The (110) surface of triclinic B1 Cd1 Li1 O3 in #2 (8.8 Å thin film) was studied in DFT-PBEsol, where its ionisation energy equals 5.30 eV.
Within hybrid DFT (HSE06), the (100) surface of tetragonal Ca1 Ga2 N4 Si1 in #121 (12.3 Å thin film) is found to have an ionisation energy of 6.04 eV.
Within HSEsol, the (001) surface of monoclinic Cl4 Cs2 O2 Pu1 in #12 (17.7 Å thin film) is found to have an ionisation energy of 7.66 eV.
The (100) surface of monoclinic S5 Se1 Zn6 in #5 (5.7 Å thin film) was studied in DFT (LDA), where its ionisation energy equals 5.95 eV.
The (010) surface of orthorhombic Al1 Li1 Se2 in #33 (16.5 Å thin film) was studied in HSEsol, where its ionisation energy equals 6.90 eV.
The (110) surface of HgGeSe in Pmn21 (16.6 Å film) was studied in DFT-PBEsol, where its ionisation energy equals 4.59 eV.
A (11-20) film of KCuCl2 (about 10 Å thick (on the ordered crystal's own axes), with Cs for the outermost K) was studied in DFT-PBEsol, where its ionisation energy equals 4.88 eV.
A 2D form of FeOCl-type ZrNCl (2L) was studied in TM, where its ionisation energy equals 6.51 eV.
Within r²SCAN+SOC, the (001) surface of monoclinic I2 Pb3 S2 in #12 (16.2 Å thin film) is found to have an ionisation energy of 5.68 eV.
The (100) surface of tetragonal Ge1 O4 Ra2 in #139 (10.1 Å thin film) was studied in HISS, where its ionisation energy equals 4.54 eV.
Within PBEsol+D3(BJ), the (100) surface of tetragonal Mg1 O4 Zn3 in #139 (8.5 Å thin film) is found to have an ionisation energy of 4.70 eV.
Within sX-LDA, the (100) surface of tetragonal Al1 Po2 Tl1 in #140 (8.6 Å thin film) is found to have an ionisation energy of 5.51 eV.